Computed values

When a (100)-oriented slab of scandium titanium arsenide (Sc4TiAs5) (film thickness ~8 Å, {310}-oriented with respect to the parent cubic axes, Lu in place of the outermost Sc) is calculated with GGA-PBEsol, the mean nearest-neighbour distance is 2.581 angstrom, the geometric thickness (center to center of the outermost atoms) is 8.102 angstrom and the separation between a replacement atom and the closest atom in the rest of the thin film is 2.650 angstrom.